CH3C(C)C adsorbed on Ru(10-15)
functional: rev-vdW-DF2
smallest bond length between C of the adsorbate and Ru of the surface: 1.91 Å
maximum C-C bond length within the adsorbate: 1.50 Å
C–H bond distance in the adsorbate: 1.10 Å